MgIn₂S₄ in Imma, #74 (bands: hse06, direction: fastest, kelvin: 300, field: 100, length: 50) was studied in ensemble Monte Carlo (on r2SCAN's valleys corrected by HSE06), where its peak electron drift velocity equals 1.99 10⁷ cm/s, its electric field to reach 90% of the maximum electron drift velocity equals 52 kV/cm, its electron peak-velocity field equals 71 kV/cm, its drop in electron drift velocity from its peak to its value at twice the peak field equals 21 %, its electron drift velocity vd at E = 100 kV/cm equals 1.83 10⁷ cm/s and its ensemble-averaged electron energy at a field strength of 100 kV/cm equals 0.530 eV.

ScInTe₃ in R3m, #160 (bands: hse06, direction: fastest, kelvin: 300, field: 100, length: 50) was studied in ensemble Monte Carlo (on r2SCAN's valleys corrected by HSE06), where its peak electron drift velocity equals 0.523 10⁷ cm/s, its electric field to reach 90% of the maximum electron drift velocity equals 62 kV/cm, its drop in electron drift velocity from its peak to its value at twice the peak field equals 14 %, its electron drift velocity vd at E = 100 kV/cm equals 0.52 10⁷ cm/s, its ensemble-averaged electron energy at a field strength of 100 kV/cm equals 0.122 eV and its mean electron velocity over the first 50 nm of travel (E = 100 kV/cm) equals 0.57 10⁷ cm/s.

HfSe3 in P21/m (bands: hse06, direction: fastest, kelvin: 300, field: 100, length: 50, deformation: 0.7) was studied in ensemble Monte Carlo (on r2SCAN's valleys corrected by HSE06, with an input set by hand) (remark: with an input chosen by hand, with couplings borrowed from higher states, still rising where the simulation ends), where its peak electron drift velocity equals 1.39 10⁷ cm/s.

Within Monte Carlo on r2SCAN's valleys, Ag₂In₂SeS₃ in C2, #5 (bands: r2scan, direction: fastest, kelvin: 300, field: 100, length: 50) is found to have a peak electron drift velocity of 2.14 10⁷ cm/s, an electric field to reach 90% of the maximum electron drift velocity of 20 kV/cm, a mean electron velocity over the first 50 nm of travel (E = 100 kV/cm) of 3.64 10⁷ cm/s and a Monte Carlo electron mobility along the field of 1300 cm²/(V s).

Within ensemble Monte Carlo (on r2SCAN's valleys corrected by HSE06), cation-ordered wurtzite Zn₃WN₄ is found to have a peak electron drift velocity of 0.60 10⁷ cm/s, an electric field to reach 90% of the maximum electron drift velocity of 1200 kV/cm, a Monte Carlo electron mobility along the field of 27 cm²/(V s), an ensemble-averaged electron energy at a field strength of 100 kV/cm of 0.081 eV, a mean electron velocity over the first 50 nm of travel (E = 100 kV/cm) of 0.20 10⁷ cm/s and an electron drift velocity vd at E = 100 kV/cm of 0.21 10⁷ cm/s.

Within ensemble Monte Carlo (on r2SCAN's valleys corrected by HSE06, with an input set by hand), MgCdSe2 in Pmn21 (bands: hse06, direction: fastest, kelvin: 300, field: 100, length: 50, alpha: 0.2) (remark: with an input chosen by hand) is found to have a peak electron drift velocity of 1.72 10⁷ cm/s, an electric field to reach 90% of the maximum electron drift velocity of 34 kV/cm, an electron peak-velocity field of 42 kV/cm, a drop in electron drift velocity from its peak to its value at twice the peak field of 36 %, an electron drift velocity vd at E = 100 kV/cm of 0.98 10⁷ cm/s and an ensemble-averaged electron energy at a field strength of 100 kV/cm of 1.317 eV.